First-principles data

VWSSe3 in No. 156 by PBEsol → electronic DOS in a window of about ±0.2 eV centered on the Fermi energy 0.354 states/eV per atom, spin polarisation of the electronic states near the Fermi level -40.73 %, maximum site-projected spin moment 0.685 μ_B
SnSi3C2Ge2 in No. 6, -1.6% biaxial strain in the (010) plane by PBEsol → electronic DOS in a window of about ±0.2 eV centered on the Fermi energy 0.058 states/eV per atom, strain energy 7.040 meV atom⁻¹, mean biaxial stress (tension positive) -4.279 GPa
ZrW2Mo in P2/m, +3% shear strain between [001] and [010] by SCAN → electronic DOS in a window of about ±0.2 eV centered on the Fermi energy 0.775 states/eV per atom, Fermi velocity averaged over the Fermi surface 4.920 10⁵ m/s
B2 BePd in No. 221 by PBEsol → electronic DOS in a window of about ±0.2 eV centered on the Fermi energy 0.399 states/eV per atom, Fermi velocity averaged over the Fermi surface 5.689 10⁵ m/s
Ga3Al in No. 139 by LDA → electronic DOS in a window of about ±0.2 eV centered on the Fermi energy 0.393 states/eV per atom, Fermi velocity averaged over the Fermi surface 14.55 10⁵ m/s
PtCu3 in No. 12, -0.75% biaxial strain in the (100) plane by PBEsol+SOC → electronic DOS in a window of about ±0.2 eV centered on the Fermi energy 0.397 states/eV per atom, Fermi velocity averaged over the Fermi surface 5.859 10⁵ m/s
D022 TiAl3 by PBEsol+SOC → electronic DOS in a window of about ±0.2 eV centered on the Fermi energy 0.437 states/eV per atom, Fermi velocity averaged over the Fermi surface 4.596 10⁵ m/s
CoO in P42/mmc by PBE → electronic DOS in a window of about ±0.2 eV centered on the Fermi energy 1.227 states/eV per atom, Fermi velocity averaged over the Fermi surface 1.442 10⁵ m/s, spin polarisation of the electronic states near the Fermi level -68.76 %, maximum site-projected spin moment 0.439 μ_B; vs measured: CoO (Fm-3m): ordered moment 3.8 μB (for Co, bulk)
Zr3Ti3C4 in P3m1 by r²SCAN (remark: doubtful) → electronic DOS in a window of about ±0.2 eV centered on the Fermi energy 0.237 states/eV per atom
VO2, sheet by PW91 (remark: doubtful) → electronic DOS in a window of about ±0.2 eV centered on the Fermi energy 0.552 states/eV per atom, maximum site-projected spin moment 1.075 μ_B
L21 MnCo2Si by SCAN → electronic DOS in a window of about ±0.2 eV centered on the Fermi energy 0.276 states/eV per atom, Fermi velocity averaged over the Fermi surface 5.698 10⁵ m/s, spin polarisation of the electronic states near the Fermi level 99.72 %, maximum site-projected spin moment 3.114 μ_B; vs measured: ordered moment 3.6 μB (L21, for Mn)
Ni3SnPbS2 in R-3m by PBE+rVV10L → electronic DOS in a window of about ±0.2 eV centered on the Fermi energy 0.525 states/eV per atom